DFT results

compound  space group  case  lab value  functional  result
TlAuF4  P4/mbm  -  -  DFT (r2SCAN)  formation energy per atom -1.56 eV atom⁻¹
CuMn2F6  P21/c  element: Mn  -  r²SCAN+U+V  mean r2SCAN linear-response U 5.31 eV; average metal–ligand intersite Hubbard V from linear response (r2SCAN) 1.26 eV
magnesium sulfate (MgSO4)  R-3  -  -  r²SCAN+rVV10  elastic shear modulus 44 GPa; Young's modulus E 102 GPa
Na3Fe2O6  P1  -  -  DFT (r2SCAN)  average volume per atom 11.2 Å³ per atom
Ni2Ga3Sb  R-3m  -  -  DFT (r2SCAN)  formation energy per atom -0.30 eV atom⁻¹
mercuric bromide (HgBr2)  Pnma  -  HgBr2 (Cmc21): formation enthalpy -40.8 kcal/mol (single crystal, 298 K)  r²SCAN+rVV10  formation energy per atom -0.53 eV atom⁻¹
Cr3CoB2  Fmm2  -  -  DFT (r2SCAN)  total magnetic moment per atom 0.00 μB/atom
Ba2CuPdO4  P21/m  -  -  DFT (r2SCAN)  computed E_gap 0.74 eV